| Compound | Space group | Functional | Result |
|---|---|---|---|
| BaCuInF₇ | C2/c | r2SCAN shifted to the HSE06 gap | refractive index at 589 nm (at 51° from c) 1.48; refractive index at 589 nm (along b) 1.52; refractive index at 589 nm (at 14° from a) 1.52 |
| Au2B2Se3S | C2 | r2SCAN shifted to the HSE06 gap | refractive index at 589 nm (nearly perpendicular to the bc plane) 3.33; refractive index at 589 nm (at 8° from c) 3.55; refractive index at 589 nm (along b) 3.57 |
| SrGa₂(SeO₃)₄ | P-1 | r2SCAN shifted to the HSE06 gap | refractive index at 589 nm (at 19° from b) 1.82; refractive index at 589 nm (at 14° from c) 1.91; refractive index at 589 nm (at 3° from a) 1.95 |
| Ba₅Bi₃F | I4/mcm | r2SCAN+rVV10 shifted to the HSE06 gap | refractive index at 589 nm (across c) 3.47; refractive index at 589 nm (along c) 4.05 |
| Li₂VPN₄ | I-4 | r2SCAN shifted to the HSE06 gap | refractive index at 589 nm (across c) 2.50; refractive index at 589 nm (along c) 2.58 |
| CsKSb2O4 | C2 | r2SCAN shifted to the HSE06 gap | refractive index at 589 nm (along b) 1.83; refractive index at 589 nm (nearly perpendicular to the bc plane) 1.89; refractive index at 589 nm (at 5° from c) 2.00 |
| CsZnPdF5 | Imma | r2SCAN shifted to the HSE06 gap | refractive index at 589 nm (along a) 1.61; refractive index at 589 nm (along b) 1.66; refractive index at 589 nm (along c) 1.66 |
| BaAg₂SiSe₂S₂ | C2 | r2SCAN+rVV10 shifted to the HSE06 gap | refractive index at 589 nm (nearly perpendicular to the bc plane) 2.48; refractive index at 589 nm (at 6° from c) 2.70; refractive index at 589 nm (along b) 2.70 |
| C8H2Cl2O4Zn | P21/c | r2SCAN+rVV10 shifted to the HSE06 gap | refractive index at 589 nm (at 8° from c) 1.61; refractive index at 589 nm (along b) 1.93; refractive index at 589 nm (nearly perpendicular to the bc plane) 2.05 |
| C₂₁H₂₄O₁₁ | P1 | r2SCAN+rVV10 shifted to the HSE06 gap | refractive index at 589 nm (at 30° from c) 1.55; refractive index at 589 nm (at 26° from b) 1.65; refractive index at 589 nm (at 45° from a) 1.75 |
| Rb3LiMn2Br8 | P-3m1 | r2SCAN+U+rVV10 shifted to the HSE06 gap | refractive index at 589 nm (across c) 1.74; refractive index at 589 nm (along c) 1.77 |
| BaGdNiFeO₅ | P4mm | r2SCAN+U shifted to the HSE06 gap | refractive index at 589 nm (across c) 2.24; refractive index at 589 nm (along c) 2.23 |
| NaTe₃ | P-3c1 | r2SCAN+rVV10 shifted to the HSE06 gap | refractive index at 589 nm (across c) 2.18; refractive index at 589 nm (along c) 2.63 |
| Na2AmIO6 | R-3 | r2SCAN shifted to the HSE06 gap | refractive index at 589 nm (across c) 1.97; refractive index at 589 nm (along c) 1.98 |
| C₁₄H₈O₄ | P2₁/c | r2SCAN+rVV10 shifted to the HSE06 gap | refractive index at 589 nm (at 43° from a) 1.95; refractive index at 589 nm (along b) 2.08; refractive index at 589 nm (at 39° from c) 2.61 |
| TlAgICl | P3m1 | r2SCAN+rVV10 shifted to the HSE06 gap | refractive index at 589 nm (across c) 2.25; refractive index at 589 nm (along c) 2.13 |
| Li4CrSnO6 | C2 | r2SCAN+U shifted to the HSE06 gap | refractive index at 589 nm (at 15° from c) 1.92; refractive index at 589 nm (at 35° from a) 2.09; refractive index at 589 nm (along b) 2.15 |
| Tl₃In₃SnBr₈ | R-3m | r2SCAN+rVV10 shifted to the HSE06 gap | refractive index at 589 nm (across c) 2.44; refractive index at 589 nm (along c) 2.43 |
| CuAlBr2Cl2 | C2 | r2SCAN+rVV10 shifted to the HSE06 gap | refractive index at 589 nm (at 21° from a) 1.81; refractive index at 589 nm (along b) 1.83; refractive index at 589 nm (at 25° from c) 1.83 |
| NOBr | P2₁/c | r2SCAN+rVV10 shifted to the HSE06 gap | refractive index at 589 nm (along b) 2.57; refractive index at 589 nm (at 56° from c) 3.17; refractive index at 589 nm (at 33° from a) 3.33 |
| La2LuRhO6 | P21/c | r2SCAN shifted to the HSE06 gap | refractive index at 589 nm (nearly perpendicular to the ab plane) 2.22; refractive index at 589 nm (at 3° from a) 2.24; refractive index at 589 nm (along b) 2.25 |
| stannite Cu₂MnSnSe₄ | - | r2SCAN shifted to the HSE06 gap | refractive index at 589 nm (across c) 2.91; refractive index at 589 nm (along c) 3.37 |
| EuLu₂Se₄ | Pnma | r2SCAN+rVV10 shifted to the HSE06 gap | refractive index at 589 nm (along a) 2.66; refractive index at 589 nm (along b) 2.50; refractive index at 589 nm (along c) 2.59 |
| C₂₄H₂₀Cl₂N₄ | P-1 | r2SCAN+rVV10 shifted to the HSE06 gap | refractive index at 589 nm (at 38° from a) 1.56; refractive index at 589 nm (at 8° from b) 2.01; refractive index at 589 nm (at 37° from c) 2.39 |